Calculated properties

1. TiPd [P4/nmm]: DFT-HSE06 density of states within about 0.2 eV of the Fermi energy 0.531 states/eV per atom, average vF 4.530 10⁵ m/s
2. LaRu2Si [Cmcm], at 8 GPa: DFT-PBEsol density of states within about 0.2 eV of the Fermi energy 0.627 states/eV per atom
3. RuPd2Si4 [R-3m], on the lattice of RuNi2Si4: DFT-HSE06 density of states within about 0.2 eV of the Fermi energy 0.274 states/eV per atom
4. W2CoNi2Si4 [P3m1]: DFT-r2SCAN density of states within about 0.2 eV of the Fermi energy 0.289 states/eV per atom
5. PdCu6Ge [P-6m2]: vdW-DF3-opt1 density of states within about 0.2 eV of the Fermi energy 0.294 states/eV per atom
6. 1T-NbS2 [P-3m1]: r²SCAN+D3(BJ) density of states within about 0.2 eV of the Fermi energy 0.605 states/eV per atom, average vF 4.477 10⁵ m/s
7. NbWGe2Si2 [C2/m], at 10 GPa: SCAN density of states within about 0.2 eV of the Fermi energy 0.240 states/eV per atom
8. MgLaNi4 [F-43m], +1.5% biaxial strain in the (001) plane: DFT-r2SCAN density of states within about 0.2 eV of the Fermi energy 0.907 states/eV per atom, strain-induced change in total energy 2.859 meV per atom, mean biaxial stress (tension positive) 2.201 GPa
9. beta-TiPt: HSE12 density of states within about 0.2 eV of the Fermi energy 0.750 states/eV per atom, average vF 6.207 10⁵ m/s
10. CoPt7 [Fm-3m], +2% biaxial strain in the (001) plane: DFT-PBEsol (remark: doubtful) density of states within about 0.2 eV of the Fermi energy 1.488 states/eV per atom
11. In3BN2P2 [P3m1], -2.4% biaxial strain in the (0001) plane: DFT-PBEsol density of states within about 0.2 eV of the Fermi energy 0.141 states/eV per atom, strain-induced change in total energy 11.80 meV per atom, mean biaxial stress (tension positive) -4.558 GPa
12. Ta5Mn [Cmmm], -4.5% biaxial strain in the (001) plane, other dimensions held: DFT-PBEsol density of states within about 0.2 eV of the Fermi energy 0.877 states/eV per atom, strain-induced change in total energy 113.1 meV per atom, mean biaxial stress (tension positive) -27.05 GPa